a free-standing (010) film of 6 cation layers cut from monoclinic (P21/c) HfO2 (with 1 × (O replaced by 2 F) on each face per 26 Å² cell) was studied in r2SCAN+rVV10 (remark: not checked against measurements), where its average cation Bader charge in cation layer 1 from the surface (averaged over both surfaces) equals 2.67 e, its average cation Bader charge in cation layer 2 from the surface (averaged over both surfaces) equals 2.65 e and its average cation Bader charge in cation layer 3 from the surface (averaged over both surfaces) equals 2.65 e. Within r2SCAN+rVV10, a free-standing (100) film of 5 cation layers cut from tetragonal (P42/nmc) ZrO2 (indexed on a 3.6 × 3.6 × 5.2 Å cell, bare) (remark: not checked against measurements) is found to have an average cation Bader charge in cation layer 1 from the surface (averaged over both surfaces) of 2.62 e, an average cation Bader charge in cation layer 2 from the surface (averaged over both surfaces) of 2.68 e and an average cation Bader charge in cation layer 3 from the surface (averaged over both surfaces) of 2.66 e. a freestanding Hf0.5Zr0.5O2 membrane with (001) faces and 2 cation layers, derived from the tetragonal P42/nmc polymorph (indexed on a 3.6 × 3.6 × 5.2 Å cell, Hf and Zr in alternate planes, with 2 H2O taken up on each face per 26 Å² cell) was studied in r2SCAN+rVV10 (remark: not checked against measurements; the film left that phase as it relaxed, and what it became depends on the search), where its average cation Bader charge in cation layer 1 from the surface (averaged over both surfaces) equals 2.70 e.